Computed values

| crystal | case | method | remark | result |
|---|---|---|---|---|
| Pt(111) with its terrace covered by 8.4 O per nm² | etch step *PtO + *O → PtO2(g) (the Pt is an adatom, and takes O from the terrace), surface area of 1.07 nm² per cell | transition-state theory on RPBE//r2SCAN+rVV10 | not checked against measurements; the products lie above the transition state; the saddle may be that of another motion | log10 of the first-order rate constant k (s⁻¹) for crossing the barrier at 25 °C 7.0; log10 of the first-order rate constant k (s⁻¹) for crossing the barrier at 250 °C 9.5; log10 of the first-order rate constant k (s⁻¹) for crossing the barrier at 600 °C 10.9 |
| gas-phase ion-pair formation e⁻ + SnMe2Et → SnMeEt⁺ + CH3⁻ + e⁻ | - | r2SCAN-D4//ωB97X-D3(BJ) | not checked against measurements | Eth (thermochemical, 0 K) 9.11 eV |